DFT results

formula  system  method  remark  interatomic Sr-Cl distance in the activated complex (bond made by the reaction) [angstrom]  interatomic O-H distance in the activated complex (bond made by the reaction) [angstrom]  interatomic Cl-H distance in the activated complex (bond cleaved by the reaction) [angstrom]  interatomic O-Ti distance in the activated complex (bond cleaved by the reaction) [angstrom]  O–Sr distance at the saddle point, shorter of two bonds broken by the reaction [angstrom]  O-Sr interatomic distance at the saddle point, longer of two bonds the reaction breaks [angstrom]
bare tetragonal SrTiO3(001), SrO-ended  etch step *Sr + *OH + HCl(g) → *Sr-Cl + H2O(g) (HCl turning OH into H2O, with its Cl going to Sr; once the site has reacted with 1 HCl), 1.21 nm² cell  r²SCAN+rVV10  the saddle covers only a later part of the step  3.11  2.05  1.31  2.30  2.57  2.57